| compound | space group | system | experiment | theory | remark | result |
|---|---|---|---|---|---|---|
| cubic potassium metaniobate (KNbO3) | Pm-3m | - | - | GGA-PBEsol | doubtful: two programs disagree under PBEsol | k at 193 nm 0.535 |
| monoclinic As2SO2 | C2 | (001) biaxial strain, ε = +4.5% | - | PET-MAD-S 1.6+D3(BJ) (machine-learned potential) | - | energy relative to the unstrained structure 17.58 meV/atom; mean biaxial stress (tension positive) 2.974 GPa |
| trigonal BeCd5S2Te4 | P3m1 | - | - | PET-OMat-S (machine-learned potential) | - | VRH shear modulus G 13.17 GPa; VRH Young's modulus 35.69 GPa; C11 56.55 GPa; C12 31.07 GPa; C13 29.15 GPa; C33 80.56 GPa |
| cubic Co9Se8 | Fm-3m | - | formation enthalpy -617.6 kJ/mol, or -0.3765 eV/atom (298.15 K, direct synthesis calorimetry) | GGA-PBEsol | - | formation energy per atom -0.33 eV per atom |
| orthorhombic Y3Sb2Se | Immm | - | - | GGA-PBEsol | - | DOS near EF (about ±0.2 eV) 0.298 states/eV per atom; VRH shear modulus G 41.94 GPa; VRH Young's modulus 105.1 GPa; νH 0.253; vL (polycrystal) 4.566 km/s; isotropic aggregate VS 2.626 km/s |
| tetragonal Y4FeZn3 | P4/mmm | - | - | PET-OMat-S (machine-learned potential) | - | C44 8.60 GPa; νH 0.345; vL (polycrystal) 3.555 km/s; isotropic aggregate VS 1.730 km/s; Debye temperature derived from elastic moduli 206.3 K |
| SnSi5 | C222 | - | - | GFN1-xTB (tight binding) | - | frequency of the lowest Γ-point optical mode (negative values denote imaginary frequencies) 48.30 cm^-1 |
| Mn4PdNi | Amm2 | - | - | MACE-MPA-0 (machine-learned potential) | - | atomic volume 12.2 Å³ per atom |